First-principles data

## monoclinic GaBi₃S₃Te₃ (space group Pm, No. 6), -1.2% (001) biaxial strain
GW (G0W0@r2SCAN) results
computed energy gap: 1.11 eV

## Mg4CoCu3 (space group P4/mmm)
r2SCAN+SOC results
total magnetic moment per atom: 0.15 μB per atom

## trigonal Sb₂CuCS₂ (space group P3m1, No. 156)
SevenNet-0 (machine-learned potential) results
remark: doubtful: it relaxed to a cell whose proportions differ from the given one's by over 8%; without LO-TO splitting
highest phonon wavenumber at q = 0 (without LO–TO splitting): 464 1/cm

## orthorhombic CuCoBa₂N₂ (space group Pmmm, No. 47)
PET-OMat-S (machine-learned potential) results
compression modulus: 84 GPa